First-principles data

Zr(NMe2)4 adsorbed on amorphous SiO2 with 4.1 Si-CH3 per nm², non-dissociative adsorption, θ = 0.69 nm⁻²; r²SCAN+rVV10 (remark: not checked against measurements; one small patch, and a learned potential made the glass); adsorbate binding energy E$_{b}$ (more negative = stronger binding) -0.82 eV